aqueous cleavage of the Si-Si bond of SiH(OSiH3)(SiH3)-SiH3 (a cluster model of silicon's native oxide) by water (helped by NH3), 3 extra explicit H2O, [etchant] = 1 M, associative alternative to the lowest pathway found by ωB97M-V/C-PCM//B3LYP-D4 (remark: this method missed its lab check) => Gibbs free energy barrier at 25 °C (largest rise from the reactants or any preceding minimum) 61.7 kJ mol⁻¹